Computed values

Calculations on Hf9TaNb2O3 [P-3m1] with HSE (remark: doubtful: it includes the strain energy of another functional's geometry) yield a formation energy per atom of -1.1 eV atom⁻¹. With WC, we obtain for a neutral As vacancy defect (VAs) in GaAl3P2As2 [No. 38] (32-atom cell, from the pure elements) (remark: doubtful: it includes the strain energy of another functional's geometry) a defect formation enthalpy ΔHf of 3.6 eV. With PET-OMat-S+D3(BJ) (machine-learned potential), we obtain for P replacing Se (PSe) in Cd6S5Se [No. 10] (1 in 4) a substitution energy of 1.8 eV. Calculations on the (0001) surface of CaO [P63/mmc] (9.5 Å film) with MACE-MPA-0 (machine-learned potential) yield a surface formation energy of 0.5 J m⁻². When CaO (Fm-3m) is measured, the mean surface energy is 1.31 J/m² (heat of solution). Calculations on As replacing S (AsS) (next to 3 Cd and 1 Mg) in MgCdSSe [No. 6] (1 in 8) with HSE (remark: doubtful: it includes the strain energy of another functional's geometry) yield a substitution energy of 3.1 eV. Calculations on ZrTa2MoS8 [Pmm2] with HISS yield a maximum spin magnetic moment on a single atom of 0.379 μB. With HSE, we obtain for Sn replacing vanadium (Sn_V) in WV2O6 [No. 136] (1 in 8) an average DOS within approximately ±0.4 eV of the Fermi level of 0.121 states/eV per atom, a spin polarization near EF of 67.32 %, a net μ_spin per cell of 15 μB and a maximum spin magnetic moment on a single atom of 1.723 μB. Calculations on Mg3TaTi2Os6 [No. 65] with GGA-PBEsol yield a K0 of 195 GPa. Calculations on SnGe2 [No. 74] with vdW-DF3-opt2 yield an average DOS within approximately ±0.2 eV of the Fermi level of 0.099 states/eV per atom. With WC, we obtain for BaNi2Si [R-3m] an average DOS within approximately ±0.2 eV of the Fermi level of 0.763 states/eV per atom and a mean Fermi speed of 3.996 10⁵ m/s. Calculations on the Ca3Sn (0001) surface [No. 176] (11.0 Å film) with r2SCAN+D3(BJ) yield a surface formation energy of 0.8 J m⁻². With DFT-LDA, we obtain for a neutral Al vacancy defect (VAl) in Al2WO6 [No. 162] (27-atom cell, from the pure elements) (remark: doubtful: it includes the strain energy of another functional's geometry) a defect formation enthalpy ΔHf of 12.5 eV.